DFT results

compound	space group	method	result
tetragonal Ir4Zn5	I4/mmm, #139	r2SCAN	V/N 14 Å^3/atom
tetragonal Pb12Ta9O20F29	I4/m, #87	r2SCAN	average Bader charge of Pb 1.61 e; average Bader charge of Ta 3.10 e; average Bader charge of O -1.23 e; average Bader charge of F -0.78 e
triclinic Fe7O8	P-1, #2	HSE06	theoretical minimum direct band gap 1.48 eV
monoclinic Hf2Au6Zn	C2/m, #12	r2SCAN	unscreened free-electron (Drude) plasma energy 3.99 eV; lowest bare plasma energy over all polarisations 3.25 eV; lowest volume plasmon energy Ep 11.88 eV; percentage of solar radiation absorbed by an opaque slab 46 %; daylight transmittance of a 10 nm film 26 %; hyperbolic bandwidth 0.00 eV
rhombohedral YMgPd4Ga2	R-3m, #166	r2SCAN	average Bader volume of Y 14.6 Å^3; average Bader volume of Mg 5.1 Å^3; average Bader volume of Pd 21.0 Å^3; average Bader volume of Ga 15.0 Å^3
tetragonal BaCu2InSe4	I-42m, #121	r2SCAN+rVV10	imaginary part of the dielectric constant due to interband transitions at 0.5 eV 9.2; imaginary part of the dielectric constant due to interband transitions at 0.75 eV 2.4; imaginary part of the dielectric constant due to interband transitions at 1 eV 0.83; imaginary part of the dielectric constant due to interband transitions at 1.25 eV 0.98; imaginary part of the dielectric constant due to interband transitions at 1.5 eV 2.6; imaginary part of the dielectric constant due to interband transitions at 2 eV 4.7
hexagonal ScIr3B3	P63/m, #176	r2SCAN	DOS(EF) 0.36 per eV per atom
monoclinic Na2In2TeS3	C2, #5	r2SCAN+rVV10	conduction-band effective mass 0.28 m₀